| Crystal | System | Functional | Remark | Mean cation Bader charge in cation layer 1 (counted from the surface, mean of both faces) [e] | Mean cation Bader charge in cation layer 2 (counted from the surface, mean of both faces) [e] | Mean cation Bader charge in cation layer 3 (counted from the surface, mean of both faces) [e] |
|---|---|---|---|---|---|---|
| isolated slab with 5 metal-atom layers built from bulk P21/c Hf0.5Zr0.5O2 in the (111) orientation | Hf and Zr in alternate planes, with 3 HCl taken up on each face per 49 Å² cell | r²SCAN+rVV10 | not checked against measurements | 2.64 | 2.67 | 2.67 |
| free-standing rutile (P42/mnm) GeO2(101) slab with 6 cation layers | 2×1 cell, with 1 × (O replaced by 2 F) on each face per 46 Å² cell | r²SCAN+rVV10 | not checked against measurements | 2.51 | 2.59 | 2.59 |